Simulation summary

We ran PBEsol on Bi1 I1 Mg1 S2 (C2/m) (remark: doubtful: differences from other cells or methods may come from unequal k-meshes, smearings or other settings) and found that its ε(0) is 27.
We ran r2SCAN on Bi1 Cs2 F5 O1 (I4mm) and found that its ε(0) is 6.
When Be1 Br4 Li2 (I-42m) is calculated with r2SCAN, the ε(0) is 5.
We ran PBEsol on ordered BaSe0.25Te0.75 (Pmmm) (pressurized to 6 GPa) (remark: doubtful) and found that its ε(0) is 12.
We ran r2SCAN on Ag1 Cu1 Sc2 Se4 (Cm) (remark: doubtful) and found that its ε(0) is 19.
We ran PBEsol on MgZn5S2Se2Te2 (P1) (remark: doubtful) and found that its ε(0) is 10.
We ran PBEsol on Cs1 La1 Se2 (R-3m) and found that its ε(0) is 13.
When Ba1 Hf1 O6 Sc2 (R3) is calculated with r²SCAN+D3(BJ), the ε(0) is 17.
We ran r2SCAN on Al1 As1 O4 (Cmmm) and found that its ε(0) is 12.
We ran PBEsol on Ba2BiNbO6 (C2/m) (+1.6% uniaxial strain along [001], other dimensions held) and found that its ε(0) is 300.
When Bi1 Ca1 K1 (P4/nmm) is calculated with PBEsol (remark: doubtful), the ε(0) is 14.
We ran r2SCAN on Na1 O4 P1 Pt1 (I4/mcm) and found that its ε(0) is 7.
We ran r2SCAN on ordered Cs0.5K0.5Br0.5I0.5 (R3m) (+2% axial strain along [0001] at fixed cross-section) and found that its ε(0) is 5.
We ran GAM on Ge1 O4 Zr1 (Cmmm) (-1.5% (001) biaxial strain) and found that its ε(0) is 33.
When Al3 Ga2 In1 N6 (Cm) (-1.5% (001) biaxial strain) is calculated with r2SCAN, the ε(0) is 9.
We ran PBEsol on Bi1 Mg3 N1 (Pm-3m) (remark: doubtful) and found that its ε(0) is 31.